Task: estimate the DFT (r2SCAN) result for Si on Sb's site next to a vacancy of Sb in zinc-blende GaSb (F-43m) (in its lowest form at each charge) (remark: not checked against measurements).
Answer: lowest principal value of the force dipole tensor at defect charge q = 0 (positive when it dilates the crystal) -17.2 eV, second-largest principal component of the elastic dipole tensor for charge state 0 (positive if the defect expands the lattice) -6.8 eV and largest principal value of the elastic dipole tensor in charge state 0 (positive for lattice expansion) -5.3 eV

Task: estimate the hybrid DFT (HSE06) result for the (Sc_Hf–Y_Hf) defect complex in m-HfO2 (lowest-energy structure taken separately for each charge) (remark: not checked against measurements).
Answer: lowest principal value of the force dipole tensor at defect charge q = 0 (positive when it dilates the crystal) 5.2 eV, second-largest principal component of the elastic dipole tensor for charge state 0 (positive if the defect expands the lattice) 9.8 eV and largest principal value of the elastic dipole tensor in charge state 0 (positive for lattice expansion) 16.0 eV

Task: estimate the DD-r2SCAN result for the (C_Al–Cl_O) defect complex in α-Al2O3 (R-3c) (lowest-energy structure taken separately for each charge) (remark: the supercell may bias an open shell's anisotropy; not checked against measurements).
Answer: lowest eigenvalue of the elastic dipole tensor in charge state +1, with the Fermi level at the VBM (positive for lattice expansion) 8.5 eV, middle eigenvalue of the elastic dipole tensor, charge state +1, E_F at the valence band maximum (positive for lattice expansion) 21.4 eV and highest principal component of the elastic dipole tensor, P_max (charge state +1, Fermi level at the valence band maximum, positive for expansion of the host) 23.4 eV

Q: What does DFT (r2SCAN) give for the (As_Si–Sc_Si) defect complex in 4H-SiC (lowest-energy structure taken separately for each charge) (remark: not checked against measurements)?
A: The lowest eigenvalue of the elastic dipole tensor in charge state +1, with the Fermi level at the VBM (positive for lattice expansion) is 9.0 eV, the middle eigenvalue of the elastic dipole tensor, charge state +1, E_F at the valence band maximum (positive for lattice expansion) is 19.0 eV and the highest principal component of the elastic dipole tensor, P_max (charge state +1, Fermi level at the valence band maximum, positive for expansion of the host) is 19.9 eV.